Simulation summary

Formula	Space group	Case	Method	Remark	Result
MgC2	P42/mnm	Mo substituting for Mg, 1 in 16	DD-r2SCANH	-	computed ε(lowest unoccupied) − ε(highest occupied) 2.580 eV; total magnetic moment per cell 2 Bohr magnetons; highest spin moment of any atom 1.285 Bohr magnetons
ordered GaTe0.5Se0.5	P3m1, no. 156	-	PET-OMat-S+D3(BJ) (machine-learned potential)	-	formation energy from the elements -0.41 eV/atom
Ta2Ni5	C2/c, no. 15	-	rVV10	-	density of states N(E) averaged over approximately EF ± 0.4 eV 0.848 states/eV per atom
La2Ni4GaSi3	P-4m2, no. 115	neutral La-on-Ni antisite defect (site 3 of 3), 30-atom cell, from the pure elements	PET-OMat-S (machine-learned potential)	-	formation energy E_f 2.85 eV
Cs2PoI6	Fm-3m, no. 225	-	DFT (PBEsol)	-	computed smallest valence-to-conduction band gap at the same k-point 1.683 eV
Cs2NiH4(100) slab	I4/mmm, no. 139	12.2 Å film	DFT (PBEsol)	-	surface energy 0.19 J/m^2
HgSiO3	R-3c	-	r2SCAN meta-GGA	-	cell volume per atom 9.6 Å^3/atom
MgScZr	P4/nmm, no. 129	neutral Zr-on-Sc antisite defect, 24-atom cell	r2SCAN meta-GGA	-	density of states N(E) averaged over approximately EF ± 0.4 eV 0.887 states/eV per atom
Cu2FeGeSe4	Fmm2	-	DFT (PBEsol)	-	a 7.814 Å; lattice constant b 7.826 Å; lattice constant c 10.97 Å
SrMgZnGe2	I-4m2, no. 119	neutral Mg-site vacancy, 25-atom cell	HSE06 hybrid DFT	-	density of states N(E) averaged over approximately EF ± 0.4 eV 0.194 states/eV per atom
Nb4Co3	P6/mmm, no. 191	-	HSE06 hybrid DFT	-	cell volume per atom 14.2 Å^3/atom
Rb2VAs2	Ibam, no. 72	-	DFT-LDA	-	highest spin moment of any atom 1.522 Bohr magnetons
BeZnTe2(010) slab	Cm, no. 8	6.2 Å film	HSE06 hybrid DFT	-	valence band maximum below the vacuum level 5.84 eV
Cu2P(111) slab	Fm-3m, no. 225	12.5 Å film	TM	-	density of states N(E) averaged over approximately EF ± 0.2 eV 0.445 states/eV per atom
Zr2Ti5NiSi8	Pm, no. 6	neutral interstitial O atom, 32-atom cell, from the pure elements	HSE06 hybrid DFT	doubtful: it includes the strain energy of another functional's geometry	formation energy E_f -1.99 eV
LaCu2SnSb	Cmme, no. 67	substitutional Pd on the Cu site (5-fold site), 1 in 12	SG4	doubtful: it includes the strain energy of another functional's geometry	energy of substitution -0.93 eV
Ru5Co3Ge2Si6	P4mm, no. 99	substitutional Ni on the Si site (site 4 of 6), 16.7% Ni	r2SCAN meta-GGA	doubtful	total magnetic moment per cell 4.417 Bohr magnetons
fluorite-type PtSn2	-	substitutional Cd on the Pt site, 1 in 8	r2SCAN meta-GGA	-	a 6.546 Å; mean distance between the dopant and its 8 nearest neighbours 2.932 Å; per-atom volume change ΔV/V0 3.040 %
RbNaZnS2	C2/c, no. 15	-	PET-MAD-S 1.6+D3(BJ) (machine-learned potential)	-	formation energy from the elements -1.30 eV/atom
La2Pd5P2	P4/mmm, no. 123	-	optB88-vdW	-	density of states N(E) averaged over approximately EF ± 0.4 eV 0.310 states/eV per atom
Bi2Fe4O9	Pbam	As substituting for Bi, 1 in 4	r2SCAN+rVV10	not the ground state	total magnetic moment per cell 40 Bohr magnetons; highest spin moment of any atom 4.072 Bohr magnetons
MgZn5S5Se	Pm	neutral S vacancy (site 5 of 5), 24-atom cell, from the pure elements	DFT-LDA	-	formation energy E_f 3.93 eV
Ba4SrSn3O12	Im-3m, no. 229	neutral Sn-site vacancy, 40-atom cell	HSE06 hybrid DFT	doubtful: a missing or small moment may come from starting with too little spin, or none	density of states N(E) averaged over approximately EF ± 0.4 eV 0.642 states/eV per atom
KBiO2(100) slab	C2/c, no. 15	12.8 Å film	HSE06 hybrid DFT	-	⟨dNN⟩ 2.206 Å; slab thickness d between the centres of the outermost atoms 11.69 Å; separation of the closest pair of atoms 2.052 Å
La2RuPd	Fm-3m	(110) surface, 5.0 Å film	mBEEF	-	density of states N(E) averaged over approximately EF ± 0.2 eV 0.626 states/eV per atom
ScHf2Fe9	R-3m, no. 166	neutral Fe-site vacancy (site 1 of 3), 36-atom cell, from the pure elements	DFT (PBEsol)	doubtful: it relaxed to a cell whose proportions differ from the given one's by over 8%	formation energy E_f 2.77 eV
Zr4SnC2Sb(11-20) slab	P-6m2, no. 187	5.1 Å film	HSE06 hybrid DFT	-	WF 3.49 eV
Ga2Al5P4As3	P1	neutral Al vacancy (site 5 of 5), 28-atom cell	DD-RSH-CAM	-	computed maximum bandgap in the neighbourhood of the Fermi energy 1.419 eV; computed ε(lowest unoccupied) − ε(highest occupied) 0.000 eV
LaYNiCu	F-43m	(110) surface, 7.3 Å film	r2SCAN meta-GGA	-	surface energy 0.96 J/m^2
LaY3Sn4	Cm, no. 8	-	MACE-MPA-0 (machine-learned potential)	-	incompressibility 58 GPa
LaZnAl2Si	I4mm, no. 107	-	BEEF-vdW	-	density of states N(E) averaged over approximately EF ± 0.4 eV 0.465 states/eV per atom
CsCl-type CoSi	-	substitutional In on the Co site, 1 in 16	PBEsol+DMFT	-	max. long-lived d moment (PM state) 0.255 Bohr magnetons; largest instantaneous d-shell moment m_inst 1.334 Bohr magnetons